DFT results

DFT-r2SCAN run on intermetallic Fe4IrAl5 (#123) (remark: doubtful: it relaxed to a cell whose proportions differ from the given one's by over 8%) finished: average DOS within approximately ±0.2 eV of the Fermi level = 0.578 states/eV per atom, spin polarization ratio near the Fermi energy = -51.53 %, elastic stiffness constant C11 = 153.4 GPa, elastic stiffness constant C12 = 165.4 GPa, elastic stiffness constant C13 = 84.27 GPa, elastic stiffness constant C33 = 348.2 GPa
DFT-PBEsol run on TlPtAsO6 (#149) finished: average DOS within approximately ±0.2 eV of the Fermi level = 0.194 states/eV per atom, shear modulus (VRH average) = 59.68 GPa, Young's modulus E in the Hill approximation = 157.5 GPa, elastic stiffness constant C11 = 299.2 GPa, elastic stiffness constant C12 = 143.5 GPa, elastic stiffness constant C13 = 92.04 GPa
DFT (LDA) run on PdPS (P213), (001) surface, 5.8 Å film finished: average DOS within approximately ±0.2 eV of the Fermi level = 0.404 states/eV per atom
SOGGA run on Cu2SnP2 (copper tin phosphide) (#164), (10-11) face, d_slab = 11.8 Å finished: average DOS within approximately ±0.2 eV of the Fermi level = 0.425 states/eV per atom
DFT-r2SCAN run on intermetallic Rh2CuAl8(010) surface (#12), d_slab = 6.8 Å finished: average DOS within approximately ±0.2 eV of the Fermi level = 0.453 states/eV per atom
DFT-HSE06 run on intermetallic CrPd8(100) surface (#139), d_slab = 4.1 Å (remark: not the ground state) finished: average DOS within approximately ±0.2 eV of the Fermi level = 0.576 states/eV per atom, spin polarization ratio near the Fermi energy = 56.63 %, maximum spin magnetic moment on a single atom = 3.532 μB
HSE12 run on La3Au2Si4 (lanthanum gold silicide) (#12) finished: average DOS within approximately ±0.2 eV of the Fermi level = 0.345 states/eV per atom
DFT-r2SCAN run on TiIrGe (P-6m2), (11-20) surface, 4.2 Å film finished: average DOS within approximately ±0.2 eV of the Fermi level = 0.946 states/eV per atom
DFT-r2SCAN run on intermetallic Sr4Mg5La (#123) finished: average DOS within approximately ±0.2 eV of the Fermi level = 0.930 states/eV per atom
DFT-HSE06 run on HfAgCuIn (F-43m), (110) surface, 13.8 Å film (remark: doubtful: the cells may differ in a second way, such as a distortion that only some of them made, so their differences needn't come from the stated change) finished: average DOS within approximately ±0.2 eV of the Fermi level = 0.303 states/eV per atom
DFT (LDA) run on CrP4 (C2/c), (001) surface, 10.6 Å film finished: average DOS within approximately ±0.2 eV of the Fermi level = 0.404 states/eV per atom, spin polarization ratio near the Fermi energy = 16.64 %, maximum spin magnetic moment on a single atom = 0.961 μB
HSE12s run on TiNi2Cu (Pmmn) finished: average DOS within approximately ±0.2 eV of the Fermi level = 0.380 states/eV per atom